Within PBEsol, a (100)-oriented TiWO4 surface (space group I-4m2, tetragonal) (7.9 Å film) (remark: doubtful: it includes the strain energy of another functional's geometry) is found to have a surface energy of 1.05 J/m2.

a (010)-oriented TiLaSi2 surface (space group Pmc2_1, orthorhombic) (18.9 Å film) was studied in PET-MAD-S 1.6 (machine-learned potential), where its surface energy equals 1.13 J/m2.

Within WC, the (11-20) surface of Ga3P2As (space group P3m1) (7.8 Å film) is found to have a surface energy of 0.77 J/m2.

Within r2SCAN, a (10-10)-oriented CuScSi surface (space group P-62m, hexagonal) (21.9 Å film) (remark: doubtful: it includes the strain energy of another functional's geometry) is found to have a surface energy of 1.93 J/m2.

Within WC, a (110)-oriented CoFe2Mn2 surface (space group C2/m, monoclinic) (11.1 Å film) (remark: doubtful: it includes the strain energy of another functional's geometry) is found to have a surface energy of 3.30 J/m2.

Within PBE, a (11-20)-oriented HfAl2CdO6 surface (space group P-3m1, trigonal) (3.4 Å film) is found to have a surface energy of 0.41 J/m2.

Within MACE-MPA-0 (machine-learned potential), a (11-20)-oriented AlGa2N3 surface (space group P3m1, trigonal) (6.3 Å film) is found to have a surface energy of 1.71 J/m2.

a (11-20)-oriented Al2AsBi surface (space group R3m, rhombohedral) (8.4 Å film) was studied in MACE-MPA-0 (machine-learned potential), where its surface energy equals 0.38 J/m2.

The (100) surface of Ag2Se (space group Cmcm) (6.8 Å film) was studied in RPBE (remark: doubtful: it includes the strain energy of another functional's geometry), where its surface energy equals 0.21 J/m2.

a (010)-oriented ZnCd3O4 surface (space group C2/m, monoclinic) (4.9 Å film) was studied in PBE+D3, where its surface energy equals 1.25 J/m2.

a (010)-oriented Nb3TaAsP3 surface (space group Cm, monoclinic) (6.7 Å film) was studied in PBE, where its surface energy equals 2.46 J/m2.

Within MEAM (force field), a (110)-oriented Ti surface (space group Fm-3m, cubic) (14.3 Å film) is found to have a surface energy of 2.59 J/m2. Experiment gives Ti (P63/mmc) a mean surface energy of 1.7 J/m².

Within r2SCAN, a (110)-oriented Hf5Sr surface (space group P2/m, monoclinic) (5.6 Å film) is found to have a surface energy of 0.95 J/m2.

Within PBEsol, a (001)-oriented pyrite-type CuSe2 surface (9.1 Å film) is found to have a surface energy of 0.30 J/m2.

a (110)-oriented CsCl-type InRh surface (13.5 Å film) was studied in MACE-MPA-0 (machine-learned potential), where its surface energy equals 1.08 J/m2.

Within BLYP, a (10-10)-oriented L11 CuPt surface (4.7 Å film) (remark: doubtful: it includes the strain energy of another functional's geometry) is found to have a surface energy of 1.37 J/m2.

Within r2SCAN, the (010) surface of Ge2SeTe (space group Cm) (8.1 Å film) is found to have a surface energy of 0.28 J/m2.

Within PBEsol, a (100)-oriented NiAgCaP2 surface (space group I-4m2, tetragonal) (4.0 Å film) is found to have a surface energy of 0.90 J/m2.

The (110) surface of Fe2Co3Al (space group P4/mmm) (4.0 Å film) was studied in EAM (force field), where its surface energy equals 1.68 J/m2.

Within LDA, a (100)-oriented tetragonal YOF surface (9.5 Å film) (remark: doubtful: it includes the strain energy of another functional's geometry) is found to have a surface energy of 1.27 J/m2.

Within PBEsol, a (100)-oriented Sn2SeTe surface (space group C2/m, monoclinic) (21.3 Å film) is found to have a surface energy of 0.37 J/m2.

a (100)-oriented GaIn2P2As surface (space group Imm2, orthorhombic) (4.2 Å film) was studied in MACE-MPA-0+D3(BJ) (machine-learned potential), where its surface energy equals 0.69 J/m2.

a (11-20)-oriented AlTi3N4 surface (space group P3m1, trigonal) (6.4 Å film) was studied in r2SCAN, where its surface energy equals 1.69 J/m2.

a (110)-oriented rocksalt MgSe surface (5.8 Å film) was studied in PBE, where its surface energy equals 0.84 J/m2.